| crystal | space group | system | functional | theoretical direct gap E_g,dir [eV] |
|---|---|---|---|---|
| BC₂N (110) | P222₁, #17 | film thickness 7.7 Å | PBEsol | 0.635 |